DFT results

When the reaction O-AlCl2* + OH → O-AlCl(OH)* + Cl (ligand's substitution by a radical; following O-H* + AlCl3 → O-AlCl2* + HCl; the grafted Al is bonded to one O and one OH of the surface) on (101) face of α-cristobalite (SiO$_{2}$) bearing 4.9 single silanols (≡Si–OH) per square nanometre (calculated in a cell of 1.63 square nanometers) is calculated with r²SCAN+rVV10, the saddle-point distance R(Al···O) of the bond formed in the reaction is 1.79 Å and the TS bond length of the scissile Al-Cl bond is 2.70 Å.